- cubic GeC2N4 (space group No. 224): GW (G₀W₀@r²SCAN) calculated energy band gap 6.9 eV
- NbCo2Ni2Ag (space group Imm2): DFT (PBEsol) Ni–neighbour distance averaged over the 6 closest atoms 2.349 angstrom